{"formula": "ordered Bi2Te1.5Se1.5", "sg": "R3m", "xc": "DFT-HSE06", "calculated electronic band gap [eV]": 0.5}